{"compound": "BaHfSi3O9", "space_group": "P-6c2, hexagonal", "method": "DFT-r2SCAN", "remark": "signs depend on the cell's orientation", "piezoelectric charge coefficient d22 [pC/N]": 1.5}